Computed values

compound & symmetry & system & functional & resistivity ρ at 300 K [μΩ·cm] \\
\hline
WVP$_2$ & Pmc2$_1$, no. 26 & - & r²SCAN & 70 \\
Au$_2$YMg & P6$_3$/mmc, no. 194 & - & r²SCAN & 23 \\
Ti2Hf2CN3 & Imm2 & - & r²SCAN & 21 \\
ordered Zr$_{0.5}$Ti$_{0.5}$B$_2$ & Immm, no. 71 & - & PBEsol & 6 \\
MoRu3 & P63/mmc & - & r²SCAN & 23 \\
VB$_3$ & R-3m, no. 166 & fixed WB$_3$ cell & r²SCAN & 47 \\
TiRhCu2 & P4/mmm & - & PBEsol & 38 \\
AgAu$_5$ & P4/mmm, no. 123 & - & PBEsol & 3 \\
PtTi$_2$N & R-3m, no. 166 & fixed Ti$_2$RhN cell & r²SCAN & 22 \\
VTiN & P4/nmm, no. 129 & - & PBEsol & 15 \\
Ag$_6$Mg$_2$B & Fm-3m, no. 225 & - & PBEsol & 16 \\
Mo$_2$Ti$_2$N$_3$ & C2/m, no. 12 & - & PBEsol & 81 \\